First-principles data

V_O containing one H in amorphous In_4Ga_1Sn_1O_x, averaged over sites; HSE06 (relaxed in HSE06) (remark: a learned potential made the glass; not checked against measurements; in r2SCAN it would probably ionise first at some sites); lowest single-hop barrier (charge +1, from H on metal to a hydroxyl) 1.04 eV; lowest single-hop barrier (charge +1, H moves among the metals) 1.85 eV
hydrogen interstitial defect in a-In-Si-O, In/Si = 5/1, averaged over sites; r2SCAN (remark: a learned potential made the glass; not checked against measurements; in r2SCAN it would probably ionise first at some sites); lowest single-hop barrier (charge -1, H moves among the metals) 0.78 eV
substitutional F on the O site in amorphous In-Ga-O (In:Ga = 1:5), averaged over sites; DD-PBE0 (remark: a learned potential made the glass; not checked against measurements; a lower hop is often missed; one hop doesn't show how mobile it is); lowest single-hop barrier (charge +1, F moves to another place) 1.43 eV
F on O's site in amorphous In-Ga oxide (In:Ga = 1:1), mean over sites; HISS (remark: a learned potential made the glass; not checked against measurements; a lower hop is often missed; one hop doesn't show how mobile it is); lowest single-hop barrier (charge +1, F moves to another place) 1.34 eV
substitutional F on the O site in amorphous In-Zn-O (In:Zn = 5:1), averaged over sites; HISS (remark: a learned potential made the glass; not checked against measurements; a lower hop is often missed; one hop doesn't show how mobile it is; the sites that gave a value needn't be typical); lowest single-hop barrier (charge +1, F moves to another place) 1.59 eV
O vacancy in amorphous In–Nb–O with a cation ratio In:Nb of 5:1, averaged over sites; DD-PBE0 (remark: a learned potential made the glass; not checked against measurements; only 5 of 12 sites gave a value; in r2SCAN it would probably ionise first at most sites; a larger cell would probably lower r2SCAN's barrier at most sites); lowest single-hop barrier (charge 0, the vacancy moves) 1.58 eV
interstitial O in amorphous In-Ga oxide (In:Ga = 1:2), mean over sites; HSE06 (remark: a learned potential made the glass; not checked against measurements; it may sooner change its charge at most sites; a lower hop is often missed); lowest single-hop barrier (charge 0, the O-O bond passes to another pair of O) 1.50 eV
H_O defect, a single H in place of O, in a-SnO2, averaged over sites; HISS (remark: a learned potential made the glass; not checked against measurements; in r2SCAN it would probably ionise first at some sites); lowest single-hop barrier (charge +1, from H on metal to a hydroxyl) 0.98 eV; lowest single-hop barrier (charge +1, H moves among the metals) 1.73 eV